Simulation summary

Within r2SCAN+rVV10, BaLaCuTe$_{3}$ [Cmcm] is found to have an electron mass parallel to the a-axis of 0.34 m_e, an electron effective mass m$_{e}$* along the b direction of 0.81 m_e and an electron mass parallel to the c-axis of 0.86 m_e. Within r²SCAN, Ca$_{2}$Ni$_{3}$PdP$_{4}$ [P$\bar{4}$m2] is found to have a DOS at the Fermi level of 0.52 per eV per atom. LiSr$_{2}$RuN$_{4}$ [P2$_{1}$/m] was studied in r²SCAN, where its average volume per atom equals 14.6 A^3/atom. CrP5O15 [P21/m] was studied in r2SCAN+U+rVV10, where its total magnetic moment per atom equals 0.05 μB per atom.